Computed values

Compound	Case	Theory	Remark	Calculated smallest direct gap [eV]
MoSSe	free-standing 2D crystal, bilayer, parallel stacking, Se over S	PBE+D3(BJ)	-	1.026
CdBr2	sheet, two layers, turned 180°, Br over Br	DFT-HSE06	-	4.327
bismuth telluride	free-standing 2D crystal, bilayer, parallel stacking, Te over Te	RPBE+D3	-	1.132
MoTe2	sheet, two layers, turned 180°, Te over Te	HSE06@PBE	doubtful: the step to a band edge, which was taken from another method's bands, may not hold here	1.751
PtSSe	free-standing 2D crystal, bilayer, 180° twist, Se on top of Se	HSEsol	-	1.815
HgGeSe$_{2}$	free-standing 2D crystal, bilayer, parallel stacking, Se over Se	DFT-r2SCAN	doubtful: the gap is so narrow that the bands may be crossed or inverted	0.166
ordered GaTe$_{0.5}$Se$_{0.5}$	free-standing 2D crystal, two monolayers stacked with a 180° twist, tellurium above gallium	DFT-HSE06	-	1.716
indium monosulfide	free-standing 2D crystal, bilayer, 180° twist, S on top of S	DFT-HSE06	-	2.506
ordered InTe$_{0.5}$Se$_{0.5}$	free-standing 2D crystal, bilayer, parallel stacking, Se above a hollow site	DFT-HSE06	-	1.539
ordered In$_{0.5}$Ga$_{0.5}$Se	free-standing 2D crystal, double layer, 180° relative rotation, Se facing a hollow of the other layer	r2SCAN+D3(BJ)	-	1.381
AsSbSe2Te	sheet, two layers, turned 180°, Se over Te	HSE06@PBE	doubtful	0.876
BeSiCS	free-standing 2D crystal	DFT-r2SCAN	-	2.107
ordered In$_{0.5}$Ga$_{0.5}$S	free-standing 2D crystal, double layer, 180° relative rotation, S facing a hollow of the other layer	PBE+D3(BJ)	-	1.507
SnS2	sheet, two layers, turned 180°, S over S	DFT (LDA)	-	1.525
WSTe	sheet, two layers, turned 180°, S over W	HSE06@PBE	doubtful: the smearing may have much effect on the result	1.183
cadmium iodide	free-standing 2D crystal, bilayer, parallel stacking, I over I	DFT-PBEsol	-	2.523
Sc$_{2}$SeTe$_{2}$	free-standing 2D crystal, two monolayers stacked with a 180° twist, tellurium above selenium	PBE+D3(BJ)	-	0.970
tungsten disulfide	free-standing 2D crystal, double layer, 180° relative rotation, S facing a hollow of the other layer	revPBE	-	1.920
molybdenum disulfide	free-standing 2D crystal	DFT (LDA)	-	1.785
ZrSSe	free-standing 2D crystal	HSEsol	-	1.991
calcium chloride	free-standing 2D crystal, bilayer, parallel stacking, Cl over Ca	PBE+D3(BJ)	-	5.861
molybdenum diselenide	free-standing 2D crystal, two monolayers stacked with a 180° twist, selenium above molybdenum	HSE06@PBE	-	2.115
CdInAlS4	sheet, two layers, turned 180°, S over S	r2SCAN+rVV10	-	1.318
ScSbSe2Te	sheet, two layers, parallel, Te over Sb	DFT-r2SCAN	doubtful: the gap is so narrow that the bands may be crossed or inverted	0.020
SiSSe	sheet	HSE06@PBE	-	2.219
Cd$_{2}$PCl	free-standing 2D crystal	DFT-HSE06	-	0.690
BiSbSe$_{2}$Te	free-standing 2D crystal, two monolayers stacked with a 180° twist, selenium above tellurium	r2SCAN+D3(BJ)	-	0.890
BiSbSe3	sheet, two layers, turned 180°, Se over Se	PBEsol+D3	-	0.676
tungsten diselenide	free-standing 2D crystal, two monolayers stacked with a 180° twist, selenium above tungsten	HSE06@PBE	-	2.224
WTe2	sheet, two layers, parallel, Te over a hollow	DFT-HSE06	-	1.576
gallium selenide	free-standing 2D crystal	HSEsol	-	2.989
bismuth sulfide	free-standing 2D crystal, bilayer, 180° twist, S on top of S	DFT (LDA)	-	0.962